Calculated properties

orthorhombic Pr3IrO7 (Cmcm, orthorhombic) | r²SCAN | non-4f contribution to the total magnetic moment: 0.00 μB per formula unit
rhombohedral Mg4NiPt2 (R-3m, rhombohedral) | r²SCAN | average QTAIM atomic volume of Mg: 6.0 Å3 | average QTAIM atomic volume of Ni: 18.0 Å3 | average QTAIM atomic volume of Pt: 38.1 Å3